orthorhombic FeNi6Pt [Pmm2] (-1% biaxial strain in the (010) plane) was studied in GGA-PBEsol, where its longest center-to-vertex distance in the Ni coordination polyhedron equals 2.628 Å and its out-of-plane strain normal to (010) equals 1.063 %.

Within GGA-PBEsol, Ag2NiSn [Pmmn] (at 5 GPa) is found to have a longest center-to-vertex distance in the Ni coordination polyhedron of 2.908 Å and a ΔV/V_0 of -3.629 %.

orthorhombic Al8Co4NiPt2Ti [Imm2] was studied in GGA-PBE, where its longest center-to-vertex distance in the Ni coordination polyhedron equals 2.831 Å.

monoclinic IrNiRu2 [P2/m] (at 10 GPa) was studied in GGA-PBEsol, where its longest center-to-vertex distance in the Ni coordination polyhedron equals 2.629 Å and its ΔV/V_0 equals -2.832 %.